Within r2SCAN+rVV10, the band of the O-H stretch of weakly hydrogen-bonded OH bonded to Si (3 modes per cell) at the reacting site before the step O-HfBr3* + H2O → O-HfBr2(OH)* + HBr (earlier: HfBr4 binds at O-H and loses Br as HBr) on (101)-oriented alpha-cristobalite SiO2 with 4.9 Q3 Si-OH surface sites per nm² (supercell cross-section 1.6 nm²) is found to have an average bond length for the stretching mode of 0.964 angstrom, a Cartesian spring constant between the bonded atoms along the internuclear axis of 48.7 eV/Å² and a H-bond length, H to Br or O of 2.54 angstrom. The band of the antisymmetric C-H stretch of CH3 bonded to In (4 modes per cell) at the reacting site after the step InMe3 → InMe2* + Me* on pristine Ru(0001) (supercell cross-section 1.0 nm²) was studied in PBEsol (remark: the product may have lower forms), where its average bond length for the stretching mode equals 1.101 angstrom. The band of the antisymmetric N-C stretch of CH3 bonded to N (one mode per cell) at the reacting site after the step O-H* + SiMe2(NMe2)2 → O-SiMe2(NMe2)* + HNMe2 on hydroxylated (-111) surface of monoclinic HfO2 with 2.3 terminal OH/nm² and 2.3 bridging OH/nm² (supercell cross-section 1.3 nm²) was studied in r2SCAN+rVV10 (remark: the product may have lower forms), where its average bond length for the stretching mode equals 1.487 angstrom, its Cartesian spring constant between the bonded atoms along the internuclear axis equals 16.4 eV/Å² and its weight of the assigned motion in the band equals 73 %. The band of the antisymmetric W-F stretch of F bonded to W (the higher in wavenumber of 2 such; one mode per cell) at the reacting site before the step O-WF5* + H2O → O-WF4(OH)* + HF (earlier: WF6 binds at O-H and loses F as HF) on a-InGaZnO4 with 6.9 surface OH sites per nm² (supercell cross-section 1.2 nm²) was studied in rev-vdW-DF2 (remark: one small patch, and a learned potential made the glass), where its average bond length for the stretching mode equals 1.918 angstrom.